Computed values

hybrid DFT (HSE06) gives a neutral sulfur vacancy (V(S)) (next to 1 Hf and 2 Zr) in a sheet of HfZrS4 (periodic cell with 24 atoms) a work function of 4.81 eV.